r2SCAN predicts that Hf4N (Pm-3m) (-0.75% uniaxial strain along [001]) has a density of 13.32 g/cm³, a mean distance to the nearest neighbour of 2.429 Å, a shortest distance from N to its first shell of neighbours of 2.232 Å, a longest distance from N to its first shell of neighbours of 2.255 Å and a mean transverse strain of 0.237 %.
HSE06 predicts that Sn4AuAgCa6 (I4/mmm, #139) (remark: without LO-TO splitting) has a highest zone-center phonon frequency of 207 cm⁻¹.
PBEsol+DMFT gives CoLi4 (I4/m, #87) a calculated band gap of 0.00 eV.
HISS gives Ni2MnPt6Fe3 (C2/m, #12) (remark: not the ground state; doubtful: it relaxed to a cell whose proportions differ from the given one's by over 8%) a density of states within about 0.4 eV of the Fermi level of 0.243 states/eV per atom, a spin polarisation near the Fermi level of -22.22 %, a largest spin moment on one atom of 4.424 μB and an energy of mixing from FePt2Ni and FePt2Mn in the Cmmm structure of -13.19 meV/atom.
r²SCAN+rVV10 predicts that Pb2CoI6 (C2/m, #12) has a density of 5.807 g/cm³, a mean distance to the nearest neighbour of 2.992 Å, a lattice constant a of 16.20 Å, a lattice constant b of 4.319 Å, a lattice constant c of 10.41 Å and a β of the conventional cell of 104.2 °.
r2SCAN predicts that CrB-type TaB (+1.6% biaxial strain in the (001) plane) has a longest distance from Ta to its first shell of neighbours of 2.618 Å and a strain normal to the (001) plane of -0.917 %.
r²SCAN+rVV10 predicts that HfVS2Se2 (C2/m) has a net magnetic moment of 0.17 μB per atom.
r2SCAN predicts that Be3HgS3Se (R3m, #160) (-2% uniaxial strain along [11-20]) has a static dielectric constant of 10.5.
SCAN gives Zr4MgSn (I422) (on the lattice of Zr4AlSn) a calculated band gap of 0.00 eV.
PBEsol gives Al2Cd2O5 (Ima2, #46) (on the lattice of Ca2Al2O5) (remark: without LO-TO splitting) a highest zone-center phonon frequency of 757 cm⁻¹.
r2SCAN gives NiCo3 (Pm-3m, #221) a lattice constant a of 3.498 Å, a density of 9.138 g/cm³, a mean distance to the nearest neighbour of 2.473 Å and a mean distance from Co to its 12 nearest neighbours of 2.473 Å.
EAM (force field) gives AlPtMoW (F-43m, #216) a lowest optical phonon at the zone centre (negative if imaginary) of 127.5 cm⁻¹.